Computed values

Calculations on the (0001) surface of Pb2Hf2Ge11O30 in P-31m with r2SCAN+rVV10 (remark: about 1.6 eV less on a face of like energy) yield an E_vac − E_VBM (semilocal DFT) of 9.85 eV and a semilocal EA of 8.26 eV.

With r²SCAN, we obtain for Al2 Co3 Mn1 in P4/mmm, No. 123 a shear modulus of elasticity of 124 GPa and a modulus of elasticity of 304 GPa.

Calculations on InAlSe3 in Cc with r²SCAN yield a calculated E_gap of 2.09 eV.

With r²SCAN, we obtain for Al5 Cu2 Ni2 Pt1 in P3m1, No. 156 a bulk modulus K of 143 GPa.

With r²SCAN, we obtain for the (100) surface of Ta3Re4Al in I4/mmm a specific surface energy of 3.09 J m⁻².

Calculations on O47 Si24 Tc1 in P1, No. 1 with r²SCAN yield a density ρ of 2.73 g cm⁻³, an energy above the convex hull of competing phases of 85 meV atom⁻¹ and an atomization energy per atom of 6.38 eV per atom.

With r2SCAN+rVV10, we obtain for the point defect Zn_Ga in Cl1 Ga1 Te1 in Pnnm, No. 58 a room-temperature linewidth of the acceptor emission band of 0.52 eV.

With HSE06, we obtain for Cs1 O3 Sb1 in R-3, No. 148 a calculated smallest direct gap of 4.59 eV and a calculated E_g (with SOC) of 4.39 eV.

Calculations on Mo6 O16 Rb2 Zn3 in P-3m1, No. 164 with HSE06 yield a calculated E_gap of 2.82 eV.

With the study of a defect (r2SCAN, against HSE06's band edges), we obtain for the point defect Cu_i in Al1 Be1 O4 Y1 in Pnma, No. 62 a defect formation energy E_f (E_F at midgap, most favorable chemical potentials) of 3.56 eV and a mid-gap formation enthalpy ΔH_f of the Cu interstitial (Δμ_Cu = 0 relative to the element) of 3.56 eV.

With r²SCAN, we obtain for K1 Mo10 S26 Ti3 in P-6, No. 174 a density ρ of 3.38 g cm⁻³, an energy above the convex hull of competing phases of 70 meV atom⁻¹, an atomization energy per atom of 4.77 eV per atom and a density of states at the Fermi energy of 0.15 per eV per atom.

Calculations on Be2 Ga1 N4 P1 in Pc, No. 7 with HSE06 yield a calculated E_gap of 6.52 eV.

Calculations on the (110) facet of Fe1 Hf1 Te1 in F-43m, No. 216 (without spin polarization) with r²SCAN yield a specific surface energy of 1.62 J m⁻².

With r2SCANh, we obtain for Bi1 La1 O48 Sr23 Te7 in P-1, No. 2 a calculated E_gap of 4.35 eV.

Calculations on CuHg2AlSe4 in I-4 with r2SCAN+rVV10 yield a bulk modulus K of 63 GPa.

Calculations on Gd1 Hf1 N71 W3 in P1, No. 1 with r2SCAN+rVV10 yield a net magnetic moment μ of 0.00 μB per atom.

With HSE06, we obtain for Ga12 Ge2 In11 P23 in P3m1, No. 156 a net magnetic moment μ of 0.00 μB per atom.

Calculations on CaSc2O4 in Pnma with r²SCAN yield an E_f of -3.70 eV per atom.

With r2SCAN+rVV10, we obtain for CuAu-ordered copper aluminum sulfide an E_f of -0.96 eV per atom.

Calculations on Ca1 Cu3 O4 in Pm-3n, No. 223 with r2SCAN+U, at 300 K with vibrations yield a finite-temperature volume V at 300 K (r²SCAN+U, vibrations included) of 10.85 Å³ per atom.

Calculations on ordered Hf0.5Ti0.5O2 in C2/m, No. 12 with HSE06 yield a calculated E_gap of 4.36 eV. Experiment gives Hf0.5Ti0.5O2 (orthorhombic, Pbcn) an optical gap of 3.42 eV (film, annealed, indirect allowed transition, XPS Hf:Ti 0.38:0.62, optical absorption).

Calculations on TiIrGa5 in P4/mmm with r²SCAN yield a net magnetic moment μ of 0.00 μB per atom.

With r²SCAN, we obtain for O1 V1 Zr1 in P4/nmm, No. 129 a mean atomic volume of 12.7 Å³ per atom.

Calculations on Ag1 Nb3 O8 in C2/c, No. 15 with HSE06 yield a calculated smallest direct gap of 3.22 eV and a calculated E_g (with SOC) of 2.96 eV.

Calculations on In6 Mo1 O12 in R-3, No. 148 with r²SCAN yield a mean atomic volume of 12.3 Å³ per atom.

Calculations on O2 Ra1 in I4/mmm, No. 139 with r²SCAN yield a shear modulus of elasticity of 37 GPa and a modulus of elasticity of 94 GPa.

With r²SCAN, we obtain for the (0001) facet of Au2 B4 Mo1 in P-3m1, No. 164 a specific surface energy of 1.74 J m⁻².

With r²SCAN, we obtain for the (021) facet of Ni1 Pt2 Si3 in Pnma, No. 62 (without spin polarization) a specific surface energy of 1.41 J m⁻².

With r²SCAN, we obtain for Ge1 Pd1 Pt1 in I-4m2, No. 119 a net magnetic moment μ of 0.00 μB per atom.

With r2SCAN+U (on a learned potential's structures, which DFT didn't relax again where its forces were small, with any size correction from that potential's own relaxations), we obtain for Cd1 F8 Ni3 in R-3, No. 148 (ion: F, by: vacancy, directions: 3) a 3D F vacancy migration barrier of 0.58 eV.

Calculations on Al1 Eu1 in Pmmn, No. 59 with r²SCAN yield a net magnetic moment μ of 3.66 μB per atom.

Calculations on Al1 In1 Li1 N4 Sb1 in Pc, No. 7 with r2SCAN+rVV10 yield a mean atomic volume of 12.8 Å³ per atom.